Calculations on gaseous AlBr3(OMe2) (name: tribromo(dimethyl ether)aluminium) with ωB97X-D3(BJ) yield a maximum Br–Al–O valence angle of 104 degrees.